r2SCAN gives the point defect Be_Zn in ZnO (neutral charge state) a shortest Be–O interatomic distance of 1.70 angstrom, a bond-stretching force constant k between Be and its nearest O neighbor of 2.5 eV/Å², a Be–O distance (2nd to 4th nearest O atoms) of 1.71 angstrom and a bond-stretching force constant between beryllium and each of its 2nd to 4th closest oxygen atoms of 2.1 eV/Å².
HSE06 gives the point defect Be_In in bixbyite In2O3 in Ia-3 (host In site symmetry: C2, defect charge: -1, relaxed Be position: off-site) a minimum beryllium–oxygen separation within the combined coordination environment of Be and its starting site of 1.60 angstrom, a Be–O stretching force constant for the nearest O among the neighbors of Be and of its initial site of 7.5 eV/Å², a beryllium–oxygen separation (2nd closest O atom neighbouring Be or its initial position) of 1.62 angstrom, a longitudinal force constant between Be and the 2nd nearest of the O atoms neighboring it or its starting site of 6.2 eV/Å², a Be–O distance for the 3rd nearest O atom among the neighbors of Be and of its initial site of 1.66 angstrom and a Be–O bond-stretching force constant (3rd closest O atom among the neighbours of Be and of its original site) of 4.1 eV/Å².